{"compound": "sulvanite-type Cu3TaTe4 (110) grown on rhombohedral Ca2PI (10-14)", "method": "r²SCAN+rVV10 with HSE06 band edges", "valence band step from Ca2PI to Cu3TaTe4 [eV]": 0.424, "conduction band step from Ca2PI to Cu3TaTe4 [eV]": -0.268}
{"compound": "cubic BaTe (100) grown on InSe (0001) [P6_3/mmc]", "method": "r²SCAN+rVV10 with HSE06 band edges", "valence band step from InSe to BaTe [eV]": 1.03, "conduction band step from InSe to BaTe [eV]": 1.95}
{"compound": "monoclinic Lu2WO6 (101) grown on rhombohedral Al2O3 (01-12)", "method": "r²SCAN+rVV10 with HSE06 band edges", "valence band step from Al2O3 to Lu2WO6 [eV]": -0.0530, "conduction band step from Al2O3 to Lu2WO6 [eV]": -3.51}
{"compound": "orthorhombic YCuS2 (001) grown on cubic GaAs (111)B, fit 2", "method": "r²SCAN+rVV10 with HSE06 band edges", "valence band step from GaAs to YCuS2 [eV]": -1.06, "conduction band step from GaAs to YCuS2 [eV]": 0.289}
{"compound": "orthorhombic CaTiO3 (010) grown on tetragonal Ba3SiO5 (110), fit 2", "method": "r²SCAN+rVV10 with HSE06 band edges", "valence band step from Ba3SiO5 to CaTiO3 [eV]": -0.763, "conduction band step from Ba3SiO5 to CaTiO3 [eV]": -1.78}
{"compound": "tetragonal MgF2 (100) grown on zinc-blende BN (110)", "method": "r²SCAN+rVV10 with HSE06 band edges", "valence band step from BN to MgF2 [eV]": -5.41, "conduction band step from BN to MgF2 [eV]": -1.57}
{"compound": "Cmc21 BaMgF4(010) on Fd-3m Ge(110)", "method": "r²SCAN+rVV10 with HSE06 band edges", "valence band step from Ge to BaMgF4 [eV]": -6.21, "conduction band step from Ge to BaMgF4 [eV]": 2.59}
{"compound": "P-3m1 BaMg2Bi2(10-11) on Amm2 BaTiO3(010)", "method": "r²SCAN+rVV10 with HSE06 band edges", "valence band step from BaTiO3 to BaMg2Bi2 [eV]": 3.70, "conduction band step from BaTiO3 to BaMg2Bi2 [eV]": 0.753}
{"compound": "quartz-type AlAsO4 (01-12) grown on orthorhombic YAlO3 (100)", "method": "r²SCAN+rVV10 with HSE06 band edges", "valence band step from YAlO3 to AlAsO4 [eV]": -0.329, "conduction band step from YAlO3 to AlAsO4 [eV]": -1.45}
{"compound": "cubic GaN (110) grown on hexagonal BeO (11-20)", "method": "r²SCAN+rVV10 with HSE06 band edges", "valence band step from BeO to GaN [eV]": 1.95, "conduction band step from BeO to GaN [eV]": -4.64}
{"compound": "tetragonal SrHBr (001) grown on matlockite-type PbBrF (001)", "method": "r²SCAN+rVV10 with HSE06 band edges", "valence band step from PbBrF to SrHBr [eV]": 0.556, "conduction band step from PbBrF to SrHBr [eV]": 2.07}
{"compound": "cubic BaO (100) grown on cubic SrO (100)", "method": "r²SCAN+rVV10 with HSE06 band edges", "valence band step from SrO to BaO [eV]": 0.365, "conduction band step from SrO to BaO [eV]": -1.18}
{"compound": "cubic RbCl (110) grown on cubic SiGe (110)", "method": "r²SCAN+rVV10 with HSE06 band edges", "valence band step from SiGe to RbCl [eV]": -3.93, "conduction band step from SiGe to RbCl [eV]": 1.35}
{"compound": "orthorhombic PdS2 (001) grown on cubic NaCl (100)", "method": "r²SCAN+rVV10 with HSE06 band edges", "valence band step from NaCl to PdS2 [eV]": 2.43, "conduction band step from NaCl to PdS2 [eV]": -3.35}
{"compound": "rhombohedral CaCN2 (11-20) grown on tetragonal SnO2 (100)", "method": "r²SCAN+rVV10 with HSE06 band edges", "valence band step from SnO2 to CaCN2 [eV]": 2.27, "conduction band step from SnO2 to CaCN2 [eV]": 4.27}
{"compound": "rhombohedral Bi2Se3 (0001) grown on cubic AlAs (111)A", "method": "r²SCAN+rVV10 with HSE06 band edges", "valence band step from AlAs to Bi2Se3 [eV]": 0.405, "conduction band step from AlAs to Bi2Se3 [eV]": -1.35}